DFT results

Co6Zn2Sr12O25 (C2/m) was studied in r2SCAN+U, where its mean electron effective mass equals 2.60 electron masses.
RhY2SbO7 (Imma) was studied in DFT-r2SCAN, where its mean electron effective mass equals 0.83 electron masses.